DFT results

According to DFT (r2SCAN), the 155Gd Mössbauer spectrum of GdYF6 (P-6) has an isomer shift against a source in SmPd3 (Gd) of 0.62 mm/s, a quadrupole coupling (Gd) of -2.13 mm/s, a field gradient Vzz (Gd) of -4.84 ×10²¹ V/m² and a field gradient's asymmetry (Gd) of 0.00.
At the r2SCAN+U+rVV10 level, ordered TiI0.5Cl1.5 (Pmn2_1, orthorhombic) shows a hole density of states mass of 14 m_e, an effective density of valence states at 300 K of 1.3e+21 per cm³ and a distance to the next valence band of its spin of 0.00 eV.
At the r2SCAN+rVV10 level, Ba1 Bi1 F2 Sr1 (I4mm, tetragonal) shows a states at the Fermi level of 0.16 per eV per atom.
According to DFT (r2SCAN), Bi1 Cu2 Sc2 (P4/mbm, tetragonal) has a wavelength (dip in reflectance) of 610 nm and a reflectance (dip in reflectance) of 50 %.